First-principles data

- a-Al2O3 surface covered with fluorine at 7.2 atoms/nm², reaction F* + MoOCl4 → MoOFCl4* (bound by one of its O in the place of that F), lateral cell area 1.11 nm², under 10 Pa of gas: transition-state theory on HSE06-D3(BJ)//r²SCAN+rVV10 (remark: r2SCAN+rVV10 missed its lab check on sticking probabilities; includes a rearrangement of the surface; one patch of a glass that a learned potential made; the product can fall back, so it assumes a further step that takes 1 s; the slab has a lower form; with estimated vibrations) log10 of the net rate per site in s⁻¹, ignoring competing reactions (150 °C) -8.7, log10 of the net rate per site in s⁻¹, ignoring competing reactions (250 °C) -8.5, log10 of the net rate per site in s⁻¹, ignoring competing reactions (350 °C) -9.4, log10 of the net rate per site in s⁻¹, ignoring competing reactions (450 °C) -10.2